Calculated properties

formula, space group, theory, result
LaSr3P3, "P213, no. 198", r2SCAN+rVV10, distance between the nearest lanthanum and phosphorus atoms 2.92 angstrom; distance between the nearest strontium and phosphorus atoms 3.02 angstrom
stannite SnCdAg2S4, -, r2SCAN+rVV10 and r2SCAN, Fröhlich α (electrons) 0.313; e⁻ polaron binding energy 10 meV; m*_pol (electron) 0.13 m0; hole Fröhlich coupling constant 0.727; hole polaron stabilization energy 23 meV; polaron effective mass mp* (holes) 0.88 m0